First-principles data

Compound & Space group & System & Functional & Remark & Result \\
\hline
M-yttrium tantalate & - & La substitutional on Ta, on 1 of 8 sublattice sites & GGA-PBEsol & doubtful: this method may have relaxed the cell to another structure than the given one & largest local spin magnetic moment μ_spin 0.349 μ_B \\
Fe2Pt2V & - & slab model of the (001) surface, t_film ≈ 8 Å, surface ∥ parent {110}_tet & LDA & doubtful & work function 5.07 eV \\
galena (PbS) & Fm-3m & Ir substituting for Pb, 1 in 16 & GGA-PBEsol & - & cell parameter a 5.852 Å; average bond length at the dopant site (6 nearest neighbors) 2.442 Å; per-atom volume change ΔV/V0 -2.608 % \\
hexagonal cadmium oxide (11-20) & P63/mmc, No. 194 & film thickness 9.6 Å & r2SCAN+D4+SOC & - & VBM depth below vacuum 5.39 eV \\